According to a dielectric-dependent hybrid + spin-orbit coupling, YAlO3/PbGeO3 on La0.5Y0.5AlO3(001) (remark: this method failed a lab check: barrier for electrons) has a conduction-band edge of PbGeO$_3$ above that of YAlO$_3$ of -5.475 eV. At the HSE06 + spin-orbit coupling level, AlAs/In0.375Ga0.625P on GaAs(110) shows a conduction-band edge of In$_{0.375}$Ga$_{0.625}$P above that of AlAs of 0.079 eV, a valence-band edge of AlAs above that of In$_{0.375}$Ga$_{0.625}$P of -0.113 eV, a calculated band gap E$_g$ of AlAs of 1.969 eV and a calculated band gap E$_g$ of In$_{0.375}$Ga$_{0.625}$P of 1.935 eV. According to a dielectric-dependent hybrid + spin-orbit coupling, the LaSc$_{0.25}$In$_{0.75}$O$_3$/BaSn$_{0.5}$Ge$_{0.5}$O$_3$ heterojunction on a (001) LaSc$_{0.25}$In$_{0.75}$O$_3$ substrate (remark: this method failed a lab check: barrier for electrons) has a conduction-band edge of BaSn$_{0.5}$Ge$_{0.5}$O$_3$ above that of LaSc$_{0.25}$In$_{0.75}$O$_3$ of -4.023 eV. According to HSE06 + spin-orbit coupling, InAs/In0.125Ga0.875P0.125Sb0.875 on GaSb(001) has a conduction-band edge of In$_{0.125}$Ga$_{0.875}$P$_{0.125}$Sb$_{0.875}$ above that of InAs of 0.746 eV, a valence-band edge of InAs above that of In$_{0.125}$Ga$_{0.875}$P$_{0.125}$Sb$_{0.875}$ of -0.544 eV, a calculated band gap E$_g$ of InAs of 0.263 eV and a calculated band gap E$_g$ of In$_{0.125}$Ga$_{0.875}$P$_{0.125}$Sb$_{0.875}$ of 0.464 eV.